| Formula | Space group | Case | Functional | Remark | Conduction band minimum below the vacuum level [eV] |
|---|---|---|---|---|---|
| SrAl4O7 | Pmn21 | (100) surface, ending in half a plane of SrO over Al, from the bulk band edges | DFT (r2SCAN) | - | 1.77 |
| NaNbS2 (10-14) surface | No. 194 | S termination above S and Na2Nb2, from the bulk band edges | hybrid DFT (HSE06) | - | 2.65 |
| mawsonite Cu6Fe2SnS8 (100) surface | - | Cu2S2 termination above CuFe2S2, from the bulk band edges | hybrid DFT (HSE06) | - | 5.32 |
| orthorhombic perovskite lanthanum indium oxide (110) surface | - | O (out of LaO) termination above a half layer of O, La (out of LaO) and O, from the bulk band edges | DFT (r2SCAN) | - | 2.71 |
| Zn2Sn2As3P (001) surface | No. 5 | a half layer of As termination above Zn, from the bulk band edges | r2SCAN+rVV10 | - | 4.22 |
| YTa3N6 (10-1) surface | No. 11 | N termination above Ta, from the bulk band edges | hybrid DFT (HSE06) | - | 4.21 |
| Mg2(BO3)F (110) surface | No. 62 | a half layer of O2F2 termination above Mg, from the bulk band edges | DFT (r2SCAN) | - | 0.77 |
| SmTiO3Cl (100) surface | No. 12 | O termination above TiCl, from the bulk band edges | hybrid DFT (HSE06) | 4f levels left out | 3.59 |